DFT results

| formula | space group | system | method | remark | result |
|---|---|---|---|---|---|
| Cd3S4Se2Sn3 | No. 156 | - | PET-OMat-S (machine-learned potential) | - | enthalpy of formation -0.5 eV per atom |
| F6SrZn2 | No. 12 | (001) biaxial strain, ε_∥ = +2.4%, ε_⊥ = 0 | DFT (r2SCAN) | without LO-TO splitting | top zone-centre optical mode 451 cm^-1 |
| CoNiO2 | No. 166 | (0001)-plane biaxial strain: +3.6% | DFT (r2SCAN) | without LO-TO splitting | top zone-centre optical mode 742 cm^-1 |
| Ag3BiS4 | No. 121 | - | TM | - | enthalpy of formation 0.0 eV per atom |
| CoPtSi4 | P4/mmm | at 3 GPa | LAK | - | atomic volume 14 Å³ per atom |
| CuRu2Sc3 | No. 65 | - | DFT (PBEsol) | - | lowest optical-branch frequency at the BZ center (negative for an imaginary mode) 97.94 cm^-1; electron-phonon coupling strength λ 0.201; average distance an electron travels between collisions at room temperature 16.04 nm |
| InN3Sc2 | No. 164 | (0001)-plane biaxial strain: -1.2% | DFT (r2SCAN) | - | atomic volume 12 Å³ per atom |
| BiCdPSi | No. 24 | - | DFT-LDA | - | enthalpy of formation 0.1 eV per atom |